Simulation summary

At the MACE-MPA-0 (machine-learned potential) level, Ba2ScBiO6 [Fm-3m] shows a volume per atom of 15.3 Å³/atom.